Calculated properties

fcc Cu(111) grown on orthorhombic VB(010) by r2SCAN+rVV10 => work of separation 3.82 J/m^2, shortest interfacial contact distance 2.37 Å
trigonal Sb₂Te(0001) grown on cubic ZrN(100) by r2SCAN+rVV10 => work of separation 0.960 J/m^2, shortest interfacial contact distance 3.02 Å, junction contact potential 2.05 eV
orthorhombic Ta₅B₆(010) grown on trigonal IrGe₄(101̄1) by r2SCAN+rVV10 => shortest interfacial contact distance 2.06 Å
InAlP₂(001) contacted by MoSi₂ by r2SCAN => interface energy E_int 1.76 J/m^2